Simulation summary

compound  case  functional  remark  initial-state O 1s binding-energy shift (relative to its element's mean in the defect-free film) [eV]  initial-state O 1s binding-energy shift (relative to the same atom without the defect) [eV]
a-In-Zn-O (cation ratio In:Zn = 5:1)  O atom (bonded to 4 In; 3.52 Å from the defect) at an O vacancy with one H 2.1 Å away (charge -1; as H on metal; the missing O was bonded to 3 In; the metals nearest to the vacant site are In at 1.7 Å, In at 1.8 Å, In at 2.2 Å, In at 3.6 Å and In at 3.9 Å)  r2SCAN  not checked against measurements; a learned potential made the glass; the structure isn't a minimum in HSE06; metals trap two of the electrons, and in HSE06 such forms are almost never as stable as charge +1; without the cell's charged background, about 0.2 eV higher per unit of positive charge; with the core hole its sign may differ  0.31  0.41
non-crystalline In–Ga–Zn oxide with [In]:[Ga]:[Zn] = 3:2:1  O atom (bonded to 3 In; 3.18 Å from the defect) at an O vacancy (charge +2; the missing O was bonded to 3 In and 1 Ga; nearest metals In at 2.3 Å, In at 2.4 Å, Ga at 2.4 Å, In at 2.5 Å and Ga at 3.7 Å)  r2SCAN  not checked against measurements; a learned potential made the glass; without the cell's charged background, about 0.2 eV higher per unit of positive charge; with the core hole its sign may differ  -1.01  0.15
a-In-Ga-O (cation ratio In:Ga = 3:1)  O atom (bonded to 2 In and 1 Ga; 3.62 Å from the defect) at an O vacancy holding two H (charge +2; as one H on metal and a hydroxyl; the missing O was bonded to 3 In and 1 Ga; nearest metals Ga at 2.0 Å, In at 2.1 Å, In at 2.2 Å, In at 2.4 Å and In at 3.6 Å)  r2SCAN  not checked against measurements; a learned potential made the glass; without the cell's charged background, about 0.2 eV higher per unit of positive charge; with the core hole its sign may differ  -0.10  0.01
a-Ga-Zn-O (cation ratio Ga:Zn = 2:1)  O atom (bonded to 1 Ga and 2 Zn; to 1 Ga and 3 Zn without the defect; 2.84 Å from the defect) at an O vacancy holding one H (charge +1; as H on metal; the missing O was bonded to 2 Ga and 1 Zn; nearest metals Zn at 1.7 Å, Ga at 1.8 Å, Ga at 3.1 Å, Ga at 3.3 Å and Ga at 3.3 Å)  r2SCAN  not checked against measurements; a learned potential made the glass; without the cell's charged background, about 0.2 eV higher per unit of positive charge; with the core hole its sign may differ  -0.41  -0.29
non-crystalline In–Ga–Zn oxide with [In]:[Ga]:[Zn] = 1:2:1  O atom (bonded to 2 Ga and 2 Zn; 3.23 Å from the defect) at an O vacancy holding one H (charge -1; as H on metal; the missing O was bonded to 2 Ga and 1 Zn; nearest metals Ga at 1.4 Å, Ga at 2.1 Å, Zn at 2.6 Å, Ga at 2.9 Å and Ga at 3.1 Å)  r2SCAN  not checked against measurements; a learned potential made the glass; it may ionize in a larger cell; metals trap two of the electrons, and in HSE06 such forms are almost never as stable as charge +1; without the cell's charged background, about 0.2 eV higher per unit of positive charge; with the core hole its sign may differ  -0.14  -0.29
non-crystalline In–Ga–Zn oxide with [In]:[Ga]:[Zn] = 10:1:1  O atom (bonded to 3 In; 3.07 Å from the defect) at an O vacancy holding one H (charge -1; as H on metal; the missing O was bonded to 3 In; nearest metals In at 1.8 Å, In at 2.2 Å, In at 2.2 Å, In at 2.9 Å and In at 3.6 Å)  r2SCAN  not checked against measurements; a learned potential made the glass; it may ionize in a larger cell; metals trap two of the electrons, and in HSE06 such forms are almost never as stable as charge +1; without the cell's charged background, about 0.2 eV higher per unit of positive charge; with the core hole its sign may differ  -0.19  0.03
a-Ga2O3  O atom (bonded to 3 Ga; 3.57 Å from the defect) at interstitial H (charge -1; as H on metal; nearest metals Ga at 1.7 Å, Ga at 1.8 Å, Ga at 2.6 Å, Ga at 2.9 Å and Ga at 3.2 Å)  r2SCAN  not checked against measurements; a learned potential made the glass; usually not the lowest form at this charge; without the cell's charged background, about 0.2 eV higher per unit of positive charge; with the core hole its sign may differ  -0.18  -0.96
a-In-Zn-O (cation ratio In:Zn = 1:5)  O atom (bonded to 4 Zn; 3.17 Å from the defect) at an O vacancy (charge 0; the missing O was bonded to 1 In and 3 Zn; nearest metals Zn at 1.7 Å, Zn at 1.9 Å, Zn at 2.0 Å, In at 2.6 Å and Zn at 3.1 Å)  r2SCAN  not checked against measurements; a learned potential made the glass; it may ionize in a larger cell; with the core hole its sign may differ  0.00  -0.26
a-In-Ga-O (cation ratio In:Ga = 1:5)  O atom (bonded to 1 In and 2 Ga; to 2 In and 2 Ga without the defect; 3.22 Å from the defect) at an O vacancy (charge +2; the missing O was bonded to 3 Ga; nearest metals Ga at 2.1 Å, Ga at 2.5 Å, Ga at 2.8 Å, Ga at 3.1 Å and Ga at 3.2 Å)  r2SCAN  not checked against measurements; a learned potential made the glass; without the cell's charged background, about 0.2 eV higher per unit of positive charge; with the core hole its sign may differ  0.20  0.03
a-In-Zn-O (cation ratio In:Zn = 1:3)  O atom (bonded to 1 In and 3 Zn; 2.88 Å from the defect) at an O vacancy holding one H (charge +1; as H on metal; the missing O was bonded to 1 In and 3 Zn; nearest metals Zn at 1.8 Å, In at 2.1 Å, Zn at 2.5 Å, Zn at 2.6 Å and Zn at 2.9 Å)  r2SCAN  not checked against measurements; a learned potential made the glass; without the cell's charged background, about 0.2 eV higher per unit of positive charge; with the core hole its sign may differ  0.42  -0.03
a-In-Ga-O (cation ratio In:Ga = 1:2)  O atom (bonded to 2 In and 1 Ga; 3.58 Å from the defect) at interstitial H (charge -1; as a hydroxyl; nearest metals Ga at 2.4 Å, Ga at 2.6 Å, In at 2.6 Å, Ga at 2.7 Å and In at 3.0 Å)  r2SCAN  not checked against measurements; a learned potential made the glass; metals trap two of the electrons, and in HSE06 such forms are almost never as stable as charge +1; without the cell's charged background, about 0.2 eV higher per unit of positive charge; with the core hole its sign may differ  -0.29  -0.24
amorphous In-Zn oxide (In:Zn = 1:2)  O atom (bonded to 1 In and 3 Zn; 3.60 Å from the defect) at an O vacancy (charge 0; the missing O was bonded to 2 In and 1 Zn; nearest metals Zn at 1.6 Å, In at 1.7 Å, In at 1.8 Å, In at 3.3 Å and Zn at 3.6 Å)  r2SCAN  not checked against measurements; a learned potential made the glass; with the core hole its sign may differ  0.27  -0.15